am-InGaZnO₄, O atom (neighbours Ga at 1.90 Å (which has 4 O), Ga at 2.00 Å (5 O), In at 2.11 Å (5 O), Zn at 2.25 Å (5 O)), defect-free, quenched sample 3, 1 eV broadening, energy scale calibrated to ZnO's measured peak by r²SCAN with half a core hole (remark: such values missed their lab check; a learned potential made the glass) => onset of the O K-edge absorption (where the cross-section reaches 0.25 Mb) 532.42 eV, centroid of the O K-edge absorption (over 528 to 548 eV) 538.88 eV, peak energy of the O K-edge absorption (1st of 2 peaks) 534.4 eV, peak energy of the O K-edge absorption (2nd of 2 peaks) 538.1 eV